Simulation summary

According to optB88-vdW//rev-vdW-DF2, the reaction Ni(dmap)* → Ni(CH3N(CH2)CH2CH(CH3)O)* + H* on Ni-terminated δ-Ni2Si(100) (axes b < a < c) (dmap: 1-dimethylamino-2-propoxide) (remark: this method puts whole depositions too far uphill) has a reaction energy with each species adsorbed separately of 0.71 eV.

At the r2SCAN+rVV10 level, the reaction Ru(PhEt)(Et-chd) → Ru(PhEt)* + Et-chd* (Ru(PhEt)(Et-chd) = (1-ethyl-1,4-cyclohexadiene)(ethylbenzene)ruthenium) at a full inhibitor layer of bis(dimethylamino)dimethylsilane (bound by SiMe2(NMe2)2 → SiC4H12N* + C2H6N*; 1.1 per nm²), less one molecule per cell, on bare TiN(100) (1.78 nm² cell) (remark: not checked against measurements) shows a reaction energy to the adsorbed products, relative to the separated reactants of -2.07 eV.

At the optB88-vdW//rev-vdW-DF2 level, the reaction Mo((CH3)3CN)2(N(CH3)2)2* → Mo((CH3)3CN)2(N(CH3)2)* + N(CH3)2* on Mo(110) (remark: this method puts whole depositions too far uphill) shows a reaction energy with each species adsorbed separately of -0.97 eV.

According to rev-vdW-DF2, the reaction Ru(tmm)(CO)3* → Ru(tmm)(CO)2* + CO* on Ru(10-15) (tmm: trimethylenemethane) (remark: this method puts whole depositions too far uphill) has a reaction energy with each species adsorbed separately of -1.01 eV.